Simulation summary

With r²SCAN+rVV10, we obtain for the reaction [C4H7O2]* + Hf(NMe2)4 → NMe2* + [C4H7O2]Hf(NMe2)3* (Hf(NMe2)4 = tetrakis(dimethylamido)hafnium) at a full inhibitor layer of butanoic acid (bound by nPrCOOH + OH* → C4H7O2* + H2O; 5.0 per nm²), less one molecule per cell, on a-HfO2 (6.7 OH/nm²) (1.19 nm² of surface per supercell) (remark: not checked against measurements; one patch of a glass that a learned potential made) a reaction energy from the separated reactants to the adsorbed products of 1.76 eV.

Calculations on the reaction O-H* + Ru(EtCp)2 → O-Ru(EtCp)* + EtCpH (Ru(EtCp)2 = bis(ethylcyclopentadienyl)ruthenium) at a full inhibitor layer of (dimethylamino)trimethylsilane (bound by SiMe3(NMe2) + H* → SiC3H9* + C2H7N; 2.3 per nm²), less one molecule per cell, on hydroxylated rutile SnO2(110), with 4.7 terminal OH and 4.7 bridging OH per nm² (1.29 nm² cell) with HSE06-D3(BJ)//r²SCAN+rVV10 (remark: not checked against measurements; sensitive to the slab's thickness) yield a reaction energy from the separated reactants to the adsorbed products of 0.78 eV and a reaction energy from the separated reactants to the separated products of 2.23 eV.

With r²SCAN+rVV10, we obtain for the reaction Mo(PhEt)2 → C16H19Mo* + H* (by C-H scission; Mo(PhEt)2 = bis(ethylbenzene)molybdenum) on bare Cu(111) (1.48 nm² cell) (remark: not checked against measurements; a structure isn't fully relaxed) a reaction energy from the separated reactants to the adsorbed products of -1.86 eV.

With optB88-vdW//r²SCAN+rVV10, we obtain for the reaction Ru(EtCp)2 → C14H17Ru* + H* (by C-H scission; Ru(EtCp)2 = bis(ethylcyclopentadienyl)ruthenium) at a full inhibitor layer of bis(dimethylamino)dimethylsilane (bound by SiMe2(NMe2)2 + H* → SiC4H12N* + C2H7N; 2.0 per nm²) on amorphous MoO3 with 4.1 × 10¹⁴ OH/cm² (model of Mo native oxide) (1.46 nm² of surface per supercell) (remark: not checked against measurements; its electronic state is in doubt; one patch of a glass that a learned potential made) a reaction energy from the separated reactants to the adsorbed products of -0.45 eV.